PbAg2ZrTe4 (Cmm2) by PBE → hole mass (harmonic mean over directions) 0.386 m_e
In6Te2Se3S (Cm) by LDA (remark: doubtful: the gap is so narrow that the bands may be inverted) → hole mass (harmonic mean over directions) 0.119 m_e